First-principles data

## Ta2Cr2C3 in C2/m, monoclinic
r2SCAN meta-GGA results
volume: 10.9 Å³/atom